According to r2SCAN, LiCoCrO4 in P4122 has a ρ of 4.64 g/cm^3 and an E_coh of 4.94 eV atom⁻¹. According to r2SCAN, YZrN2 in R-3m has a ρ of 6.57 g/cm^3, a decomposition energy (negative if stable) of -11 meV/atom, an E_coh of 6.82 eV atom⁻¹ and a total density of states (TDOS) at E_F of 0.23 per eV per atom. According to r2SCAN, Mn9O8Cl2 in P-4m2 has a ρ of 4.15 g/cm^3, a decomposition energy (negative if stable) of 21 meV/atom and an E_coh of 4.70 eV atom⁻¹. At the r2SCAN level, Be3Al2C3 in P63/mmc shows a ρ of 2.75 g/cm^3, a decomposition energy (negative if stable) of 92 meV/atom and an E_coh of 5.34 eV atom⁻¹. At the PBE level, Cs3Ni2Cl7 in I4/mmm shows a ρ of 3.78 g/cm^3, a decomposition energy (negative if stable) of 62 meV/atom and an E_coh of 3.13 eV atom⁻¹. At the r2SCAN+U level, MnO in P321 shows a ρ of 4.48 g/cm^3 and a decomposition energy (negative if stable) of 246 meV/atom. Experiment gives MnO (Fm-3m) a density of 5.43 g/cm³ (293 K). According to r2SCAN, RbZn4TlSb4 in C2 (spin-unpolarized) has a ρ of 6.43 g/cm^3, an E_coh of 2.06 eV atom⁻¹ and a total density of states (TDOS) at E_F of 0.46 per eV per atom. At the r2SCAN level, Y2AgF7 in R-3m shows a ρ of 4.76 g/cm^3, a decomposition energy (negative if stable) of 64 meV/atom and an E_coh of 5.49 eV atom⁻¹.